Simulation summary

[hybrid DFT (HSE06)] monoclinic gallium sesquioxide, nearest-neighbor Zr_Ga–Li_Ga pair, charge +1, spin 1, on the Ga site with 4 O at a mean 1.84 Å and the Ga site with 6 O at a mean 2.00 Å, about C1 symmetry, nucleus: O with 3 Ga at 1.86 to 2.00 Å, 4.95 Å from the atom with the most spin: smallest-magnitude principal value of the ¹⁷O hyperfine tensor = -4.35 MHz, ¹⁷O A-tensor eigenvalue of intermediate magnitude = -4.41 MHz, largest-magnitude principal value of the ¹⁷O hyperfine tensor = -35.7 MHz, core correction A1c to the ¹⁷O Fermi-contact hyperfine coupling = 8.82 MHz
[hybrid DFT (HSE06)] cubic yttrium sesquioxide, Fe_Y center, charge +1, spin 2, on the Y site with 6 O at a mean 2.28 Å, about Ci symmetry, nucleus: O with 1 Fe at 1.94 Å and 3 Y at 2.39 to 2.42 Å, 1.94 Å from the atom with the most spin, mean of 2 alike: smallest-magnitude principal value of the ¹⁷O hyperfine tensor = 2.98 MHz, ¹⁷O A-tensor eigenvalue of intermediate magnitude = -7.65 MHz, largest-magnitude principal value of the ¹⁷O hyperfine tensor = -8.96 MHz, core correction A1c to the ¹⁷O Fermi-contact hyperfine coupling = -0.10 MHz
[hybrid DFT (HSE06)] baddeleyite-type hafnium(IV) oxide, nearest-neighbor Si_Hf–Lu_Hf pair, charge 0, spin 1/2, about C1 symmetry, nucleus: O with 1 Si at 1.74 Å, 1 Hf at 2.24 Å and 1 Lu at 2.85 Å, 2.12 Å from the atom with the most spin (remark: a lower, rearranged state exists): smallest-magnitude principal value of the ¹⁷O hyperfine tensor = 9.88 MHz, ¹⁷O A-tensor eigenvalue of intermediate magnitude = 10.3 MHz, largest-magnitude principal value of the ¹⁷O hyperfine tensor = -225 MHz, core correction A1c to the ¹⁷O Fermi-contact hyperfine coupling = 66.9 MHz
[hybrid DFT (HSE06)] hafnium zirconate (HfZrO4) in Pc, monoclinic, nearest-neighbor W_Hf–Sr_Hf pair, polar orthorhombic phase, Hf and Zr in alternate (001) planes, charge -2, spin 1, about C1 symmetry, nucleus: O with 1 Zr at 1.97 Å, 1 W at 2.00 Å and 1 Sr at 2.26 Å, 2.0 Å from the atom with the most spin: smallest-magnitude principal value of the ¹⁷O hyperfine tensor = -0.28 MHz, ¹⁷O A-tensor eigenvalue of intermediate magnitude = 5.27 MHz, largest-magnitude principal value of the ¹⁷O hyperfine tensor = -6.11 MHz, core correction A1c to the ¹⁷O Fermi-contact hyperfine coupling = 2.83 MHz
[hybrid DFT (HSE06)] monoclinic zirconium(IV) oxide, Ga_Zr center, charge +1, spin 1, about C1 symmetry, nucleus: O with 1 Ga at 2.13 Å and 2 Zr at 2.28 to 2.36 Å, with the most spin (remark: a lower, rearranged state exists): smallest-magnitude principal value of the ¹⁷O hyperfine tensor = 39.9 MHz, ¹⁷O A-tensor eigenvalue of intermediate magnitude = 41.6 MHz, largest-magnitude principal value of the ¹⁷O hyperfine tensor = -153 MHz, core correction A1c to the ¹⁷O Fermi-contact hyperfine coupling = 56.0 MHz
[hybrid DFT (HSE06)] corundum (aluminum(III) oxide), nearest-neighbor Zr_Al–F_O pair, charge +1, spin 1/2, about C1 symmetry, nucleus: O with 3 Al at 1.83 to 1.99 Å and 1 Zr at 2.16 Å, 2.16 Å from the atom with the most spin: smallest-magnitude principal value of the ¹⁷O hyperfine tensor = 2.17 MHz, ¹⁷O A-tensor eigenvalue of intermediate magnitude = 3.24 MHz, largest-magnitude principal value of the ¹⁷O hyperfine tensor = -13.3 MHz, core correction A1c to the ¹⁷O Fermi-contact hyperfine coupling = 2.50 MHz
[hybrid DFT (HSE06)] ZrSiO4 in I41/amd, Y on Zr's site, charge 0, spin 1/2, about C1 symmetry, nucleus: O with 1 Si at 1.60 Å, 1 Zr at 2.16 Å and 1 Y at 2.37 Å, 2.46 Å from the atom with the most spin (remark: the defect's images may have set the spin's place): smallest-magnitude principal value of the ¹⁷O hyperfine tensor = 8.98 MHz, ¹⁷O A-tensor eigenvalue of intermediate magnitude = 9.16 MHz, largest-magnitude principal value of the ¹⁷O hyperfine tensor = -29.4 MHz, core correction A1c to the ¹⁷O Fermi-contact hyperfine coupling = 10.7 MHz
[hybrid DFT (HSE06)] rutile germanium(IV) oxide in P42/mnm, tetragonal, Tc_Ge center, charge 0, spin 3/2, about D2h symmetry, nucleus: O with 3 Ge at 1.87 to 1.92 Å, 3.46 Å from the atom with the most spin, mean of 4 alike: smallest-magnitude principal value of the ¹⁷O hyperfine tensor = -1.42 MHz, ¹⁷O A-tensor eigenvalue of intermediate magnitude = -1.60 MHz, largest-magnitude principal value of the ¹⁷O hyperfine tensor = -2.40 MHz, core correction A1c to the ¹⁷O Fermi-contact hyperfine coupling = 0.18 MHz